Calculated properties

According to PBEsol, W substituting for Ir at the Σ3 (111)[1-10] symmetric tilt grain boundary in IrAl with the CsCl structure (areal solute density 1/0.62 nm⁻²) (remark: not checked against measurements) has a segregation energy from a substitutional site in bulk IrAl (negative if bound) (most stable site) of 0.31 eV.